- α-cristobalite SiO2(101) with 4.9 single silanols per nm², reaction O-Nb(OEt)4* + H2O → O-Nb(OH)(OEt)3* + EtOH (co-reactant's ligand exchange; following O-H* + Nb(OEt)5 → O-Nb(OEt)4* + EtOH; the grafted Nb is bonded to one O and one OH of the surface), 1.63 nm² cell: r2SCAN+rVV10 (remark: charges from the smooth valence density) Bader charge on the reacting Nb atom in the transition state 2.84 e